First-principles data

With DFT (PBEsol), we obtain for Ni4Sn5Ge3 [P-43m] a bulk elastic modulus of 105 GPa.
Calculations on MgGa2GeN4 [I-4] with DFT-LDA (remark: doubtful: it includes the strain energy of another functional's geometry) yield a formation energy from the elements of -0.8 eV/atom.
With HSE06 hybrid DFT, we obtain for ordered Mg0.75Hg0.25S [P-43m] a computed band-gap energy of 2.9 eV.
With PET-OMAD-S (machine-learned potential), we obtain for LuNbGe4 [Amm2] a lowest Γ-point phonon frequency excluding acoustic modes (imaginary reported as negative) of 86.33 cm⁻¹.
Calculations on CuAgHgSiTe4 [I-4] with HSE06 hybrid DFT yield a computed band-gap energy of 0.7 eV.
Calculations on ordered CaCu2Te1.5Se0.5 [Cm] (at 3 GPa) with HSE06 hybrid DFT yield a volume per atom of 22 A^3/atom.
Calculations on KTlSeS [Ima2] (+1.5% uniaxial strain along [010]) with MS-PBEl yield a volume per atom of 30 A^3/atom.
Calculations on Zr6RhSn [Pm-3] with PET-OMat-S (machine-learned potential) yield a bulk elastic modulus of 105 GPa.
Calculations on RbO2Cl [Cmcm] (+3.6% shear strain between [001] and [100]) with r2SCAN+D4 yield a lowest Γ-point phonon frequency excluding acoustic modes (imaginary reported as negative) of 24.24 cm⁻¹, a mean electronic dielectric constant ε_∞ of 2.485 and a polarization-averaged long-wavelength refractive index of 1.577.
With HSE06 hybrid DFT, we obtain for La6Pb3O2 [I4/mmm] a D(E) averaged from about 0.4 eV below to about 0.4 eV above E_F of 0.416 states/eV per atom.
Calculations on LaCr2Si2C [P4/mmm] (+1% uniaxial strain along [001], other dimensions held) with r2SCAN+rVV10 yield a D(E) averaged from about 0.2 eV below to about 0.2 eV above E_F of 0.571 states/eV per atom, a strain energy per atom of 1.253 meV/atom and a stress along the uniaxial loading direction (positive for tension) of 2.719 GPa.
With HSEsol, we obtain for Ag10PtAu [Fmmm] (+1.5% biaxial strain in the (100) plane) a computed band-gap energy of 0.0 eV.